Calculated properties

| formula | symmetry | case | theory | remark | result |
|---|---|---|---|---|---|
| wurtzite GaN with Zn on 4.17% of the cation sites and Hf on 4.17% of the cation sites | - | stress-free, one quasi-random Ga44Zn2Hf2N48 cell, single domain | r²SCAN | not checked against measurements | piezoelectric constant e33 0.82 C/m²; piezoelectric constant e31 -0.41 C/m²; piezoelectric constant e15 -0.27 C/m²; piezoelectric constant e31,f of a clamped film -0.64 C/m² |
| amorphous InGaZnO_x (In/Ga/Zn molar ratio 4/1/1) | - | O atom (of a hydroxyl; neighbours In at 2.19 Å (which has 6 O), In at 2.20 Å (6 O); H at 0.983 Å; 0.98 Å from the defect) at interstitial H (charge +1; as a hydroxyl; nearest metals In at 2.4 Å, In at 2.8 Å, In at 2.8 Å, In at 2.9 Å and Ga at 3.0 Å) | r2SCAN ΔSCF | a learned potential made the glass; without the cell's charged background, about 0.2 eV higher per unit of positive charge | core-level O 1s binding-energy shift (relative to its element's mean in the defect-free film) 0.94 eV |
| wurtzite-type CoO(0001) surface with a bridging OH coverage of 5.7 nm⁻² (model of the native oxide of Co) | - | reaction MoCl5 → MoCl4* + Cl* at a full inhibitor layer of acetic acid (bound by AcOH + OH* → C2H3O2* + H2O; 5.7 per nm²), 1.40 nm² cell | HSE06-D3(BJ)//r2SCAN+rVV10 | not checked against measurements; a higher saddle may lie on the way; from a constrained structure, not a true saddle; its electronic state is in doubt; the constraint may raise the top | transition-state energy (relative to the separated reactants) 2.37 eV; shift of the transition-state energy by the inhibitor (inhibited less uninhibited surface, each at its best site) 6.59 eV |
| amorphous In-Ga-Zn oxide (In:Ga:Zn = 1:4:1) | - | O atom (bonded to 2 Ga and 1 Zn; 2.68 Å from the defect) at an O vacancy holding one H (charge +1; as H on metal; the missing O was bonded to 1 In and 2 Ga; nearest metals Zn at 2.0 Å, In at 2.3 Å, Ga at 2.7 Å, Ga at 3.1 Å and Ga at 3.4 Å) | LAK on r2SCAN geometries | such values missed their lab check; a learned potential made the glass; includes a lasting rearrangement of the glass | quadrupole coupling C_Q of ¹⁷O 5.91 MHz |
| (01-12)-oriented InF3 surface | - | ligand transfer F* + AlCl(CH3)2 → CH3* + AlFCl(CH3), which hands CH3 to a top In atom (originally bonded to 6 F), 1.17 nm² cell | RPBE//r2SCAN+rVV10 | r2SCAN+rVV10 missed its lab check on barriers | activation barrier (from the adsorbed state) 0.68 eV; transition-state energy (relative to the separated reactants) -0.52 eV; reverse barrier (from the adsorbed products) 0.37 eV; overall barrier (largest rise from any state to a later one, desorption included) 0.72 eV |
| adsorbed HF on clean GaAs(110) | - | coverage 0.74 per nm², intact | r2SCAN+rVV10 | - | shortest bond from adsorbate F to surface Ga 2.32 Å; largest change in F-H bond length on adsorption 0.040 Å |
| vapor-phase exchange reaction of TiF4 with SiH3N(CH3)2 yielding Ti(N(CH3)2)F3 and SiH3F | - | - | ωB97X-D3(BJ) | - | activation entropy at 298 K and 1 bar (from separated reactants, singlet path) -182.3 J/(mol K); zero-point contribution to the activation enthalpy (from separated reactants, singlet path) 7.4 kJ/mol |
| gas-phase dissociation GaCl2(OPh) → GaCl2 + OPh | - | - | r2SCAN-D4//ωB97X-D3(BJ) | not checked against measurements | bond dissociation energy at 0 K 2.71 eV |
| gaseous GaMe2(NCO) | - | name: (isocyanato)dimethylgallium | ωB97M-V//ωB97X-D3(BJ) | - | Ga 4p share of the extra electron's orbital in the relaxed anion 47 %; Ga 4s share of the extra electron's orbital in the relaxed anion 20 %; C 2p share of the extra electron's orbital in the relaxed anion 11 %; H 1s share of the extra electron's orbital in the relaxed anion 6 %; share of the extra electron's orbital in the relaxed anion that lies outside the free atoms' occupied shells 10 %; root-mean-square radius of the extra electron's orbital in the relaxed anion 2.2 Å |
| oxygen-deficient brookite TiO2 with 1 O vacancy and 2 Ti-site Y per 8 f.u. | - | lowest arrangement found, stress-free | r2SCAN+rVV10 | this method missed its lab check; the brookite cell is partly reconstructed; these methods wrongly put other TiO2 phases below rutile; the brookite cell's phonons weren't tested | energy relative to the rutile phase -159.7 meV per formula unit |
| conversion of aqueous [Zn(H2O)6]²⁺ to [Zn(C2H3N4)(H2O)5]⁺ by uptake of C2H3N4⁻ and loss of H2O | - | ligand, in any protonation state: 3-amino-1,2,4-triazole | PBE0-D3(BJ)/SMD//B3LYP-D4 with no outer waters | the same calculation in ωB97M-V/SMD missed its lab check; the method's mean absolute error on like measurements is 8.8 log units | log10 of the binding constant at 25 °C 10.1 |
| amorphous SiO2 with 4.1 OH per nm² | - | C atom (in C4H12N, which has no bond to the surface; bonded to 2 H, N and C; one of 2 alike) of reacted HNEt2 (turned into C4H12N (with H from the slab, with no bond to the surface)), coverage 0.69 per nm² | PBEsol ΔSCF on r2SCAN+rVV10 geometries | its lab check passed, but had no case like this; one small patch, and a learned potential made the glass; the surface is metastable, as it has a lower form; other products may be lower | core-level C 1s binding energy (from the vacuum level of the adsorbate-free surface, calibrated to one measured line) 292.17 eV |
| initially bare Cu(100), after adsorbing 11.8 I per nm² | - | reaction I(g) → I(surface), 1.01 nm² cell | RPBE//r2SCAN+rVV10 | r2SCAN+rVV10 missed its lab check; a rebuilt layer, which a real surface needn't reach | mean reaction energy (from zero up to this coverage) -1.55 eV |
| c-indium oxide | - | Hg-on-In substitution, in its lowest form at each charge | r²SCAN | not checked against measurements | relaxation volume (charge -1, Fermi level at the valence band top) 6.8 Å³; relaxation volume (charge -1, Fermi level at the conduction band bottom) 1.4 Å³; slope of the formation energy with tensile biaxial strain in the (001) plane (charge -1, Fermi level at the valence band top, minimum over orientations) -78 meV/%; slope of the formation energy with tensile biaxial strain in the (001) plane (charge -1, Fermi level at the valence band top, maximum over orientations) -61 meV/%; slope of the formation energy with tensile strain under uniaxial stress along [110] (charge -1, Fermi level at the valence band top, minimum over orientations) -31 meV/%; slope of the formation energy with tensile strain under uniaxial stress along [110] (charge -1, Fermi level at the valence band top, maximum over orientations) -11 meV/% |
| P_Co in CoSi2(111) (Si-terminated, site depth 0.7 Å) | - | - | BEEF-vdW on rescaled rev-vdW-DF2 geometries | the same calculation in rev-vdW-DF2 missed its lab check on pure metals; the thin clean slab is slightly more stable with its upper planes slid | substitution energy (P taken from gaseous PH3 minus 3/2 H2, Co returned to ferromagnetic solid Co) 0.67 eV; segregation energy (from the like site 3.8 Å deep, negative if this site is favored) -0.74 eV |
| chlorine-passivated Si(100)-2×1 surface with a single Cl on every dimer atom | - | Al atom (in C2H6Al; bonded to 2 C, and to Cl of the surface) of reacted AlMe3 (split into C2H6AlCl (with Cl from the slab, with no bond to the surface) and CH3 (on Si)), coverage 0.85 per nm² | PBEsol ΔSCF on r2SCAN+rVV10 geometries | not checked against measurements; other products may be lower | core-level Al 2p3/2 binding-energy shift (relative to Al bonded to 3 C in gaseous AlMe3) -0.14 eV |
| CCHC adsorbed on Rh(111) precovered with 7.9 O per nm² | - | 1.01 nm² cell | r2SCAN+rVV10//rev-vdW-DF2 | the same calculation in rev-vdW-DF2 missed its lab check on clean surfaces; the layer rearranges into a higher form than its reference, and a lower one may exist; the search may have missed a lower arrangement of the layer; the slab's lower magnetic state isn't used | formation energy (against CH4(g) and H2(g)) 5.88 eV; change in adsorption energy from the clean surface (positive if weaker) 1.73 eV |
| B2 RuGa | Pm-3m | r2SCAN structure | LAK | - | mean Fermi velocity 6.95 ×10⁵ m/s |
| (2×2)-O_hcp/Ru(0001) at θ_O = 0.25 | - | surface Ru atom (bonded to O and 9 Ru, and to N of the adsorbate; 1.1 Å below the adsorbate-free surface's top heavy atom; one of 2 alike) beside the adsorbed product of the step N2H4 → NHNH2* + H* (N2H4 dissociates at a bond to H), coverage 0.99 per nm² | r2SCAN on r2SCAN+rVV10 geometries | the product may have lower forms | Bader charge of Ru (ground state) 0.38 e; Bader charge of Ru (with the core hole, counting its charge) 0.06 e |
| ordered Sc0.125Al0.875N | Cm | Zr-on-Sc substitution, an ordered alloy, in the growth that favours it most, with chemical potentials relative to the elements of -3.32 eV for Zr and -3.33 eV for Sc | r2SCAN with HSE06 band edges | the host itself is unstable; the chemical potentials are unsure; not checked against measurements | formation energy with Fermi level at valence band top (charge +1) -2.21 eV; formation energy with Fermi level at valence band top (charge -1) 8.11 eV; formation energy with Fermi level at valence band top (charge -2) 13.74 eV; formation energy with Fermi level in mid gap 0.46 eV |
| anatase-type TiO2 with Ti-site co-doping by 1 Be and 1 W per 8 formula units | - | lowest arrangement found, stress-free, space group P1, the ideal anatase cell's axes a ≤ b | LDA | not checked against measurements | lattice constant a 3.729 Å; lattice constant b 3.748 Å; lattice constant c 9.484 Å; volume per formula unit 33.14 Å³; largest deviation of a cell angle from 90° 0.3 degrees |
| the gas-phase abstraction AlH(CH3)2 + H → AlH(CH2)(CH3) + H2 | - | - | transition-state theory with Eckart tunneling on ωB97M-V//ωB97X-D3(BJ) | - | log10 of the rate constant in cm³ molecule⁻¹ s⁻¹ (100 °C, high-pressure limit) -14.6; log10 of the rate constant in cm³ molecule⁻¹ s⁻¹ (200 °C, high-pressure limit) -13.8; log10 of the rate constant in cm³ molecule⁻¹ s⁻¹ (300 °C, high-pressure limit) -13.2; log10 of the rate constant in cm³ molecule⁻¹ s⁻¹ (400 °C, high-pressure limit) -12.7 |
| Pd + Hf system (two neutral atoms in free space) | - | lowest electronic state found, relative to the separate atoms | scalar-relativistic r2SCAN | not checked against measurements | interaction energy (0.8 Å apart) 636.4 eV; interaction energy (0.9 Å apart) 373.4 eV; interaction energy (1 Å apart) 223.3 eV |
| alpha-alumina | - | N–C defect pair (N_O–C_O), charge +1, spin 1, about C1 symmetry, nucleus: Al with 5 O at 1.86 to 1.98 Å and 1 N at 1.96 Å, 2.76 Å from the atom with the most spin | r2SCAN on HSE06 geometries | the ground state is unsure | quadrupole coupling eQVzz/h of ²⁷Al 3.19 MHz; net spin on the atom (in its Voronoi cell) 0.027 electrons |
| Ru adatom on free-standing single-layer hexagonal BN with an SW defect | - | where it lands from below | r2SCAN+rVV10 | this method missed its lab check; the atom heals the defect | height above the sheet's mid-plane -1.80 Å |
| ferroelectric orthorhombic hafnium oxide | - | Ti–F defect pair (Ti_Hf–F_O), in its lowest form at each charge | r²SCAN | the supercell may bias an open shell's anisotropy; not checked against measurements | slope of the formation energy with tensile biaxial strain in the (001) plane (charge 0) 39 meV/%; slope of the formation energy with tensile strain under uniaxial stress along [100] (charge 0) 15 meV/% |
| a 5-atom Pt cluster on Ti(0001) | - | lowest form found, unreacted with the surface | GGA-PBEsol | the same calculation in r2SCAN+rVV10 missed its lab check; the program warned about an electronic state; the slab's magnetism may be an artefact | energy per atom relative to the bulk metal -1.45 eV; binding energy per atom against free atoms (positive if bound) 7.86 eV; energy to split into adsorbed clusters of 3 and 2 atoms 0.06 eV |
| β-gallium oxide | C2/m | C-on-O substitution, on the O site with 3 Ga neighbours at a mean 1.87 Å, net spin 1 μB at charge +1 and 0 μB at charge 0 | HSE06 | one charge is never the lowest (negative U); the host also self-traps holes; such energies were too low in their lab check | vertical emission energy if radiative (hole capture at charge 0) 0.66 eV; vertical photoionization energy (hole release from charge +1) 3.39 eV |
| prereaction complex for CH3CH2OH(g) + Si(NH2)(OSiH3)3(g) → NH3(g) + Si(OSiH3)3(OCH2CH3)(g) | - | singlet; second reactant: a molecular model of an amino group on oxide; surface modeled: silicon oxynitride | PW6B95-D3(BJ)//ωB97X-D3(BJ) | not checked against measurements | enthalpy at 298 K relative to the separated reactants -32.9 kJ/mol |
| dissociation of adsorbed N2H4 into adsorbed NH2NH and H on Mo(111) | - | - | harmonic transition-state theory on optB88-vdW//rev-vdW-DF2 | the same calculation in rev-vdW-DF2 missed its lab check on barriers | log10 of the forward rate constant in s⁻¹ (200 °C) 9.2; log10 of the forward rate constant in s⁻¹ (300 °C) 9.9; log10 of the forward rate constant in s⁻¹ (400 °C) 10.3; log10 of the backward rate constant in s⁻¹ (300 °C, per site at unit coverages) -1.6; log10 of the reaction probability per collision from the gas (300 °C) 0.0 |
| AcBbA BcCaB-stacked α-In2Se3 bilayer with the fourfold-coordinated sides facing inward | - | sites lettered from the bottom, anions in capitals | r2SCAN+rVV10 | not checked against measurements; a layer's own planes slip at some shifts, so it may keep its form only by symmetry | computed band gap 0.93 eV |
| extra molybdenum atom in a borosilicate glass with four B to 15 Si atoms | - | charge +1, Fermi level at mid-gap, mean over cells' lowest sites | PBEsol on r2SCAN geometries | not checked against measurements; the glass is a bond-switching model | solution energy (against bulk Mo) 5.63 eV; solution energy (against a free Mo atom) -1.48 eV |